Crystal  Symmetry  System  Method  Result
Sr6As3ICl2  C2/m  -  TM  average volume per atom 32 A^3/atom
Si$_7$C  Pmm2, #25  -2.4% uniaxial strain along [100]  WC  E$_{strain}$ 4.778 meV atom⁻¹; uniaxial stress (+ tensile, − compressive) -3.721 GPa
CsHTe3  P21  -  DFT-PBEsol  bulk elastic modulus 7 GPa
Hf2GaAl  Fm-3m  -  AM05+SOC  electronic DOS in a window of about ±0.2 eV centered on the Fermi energy 1.102 states/eV per atom